Computed values

## tetragonal Fe5PtPd3Ni (110) in P4mm, 5.6 Å slab
GGA-PBEsol results
net magnetic moment μ: 1.72 μB/atom

## orthorhombic Cs3KSc4Te8 in Imm2
GGA-PBEsol results
cell volume per atom: 33.8 A^3/atom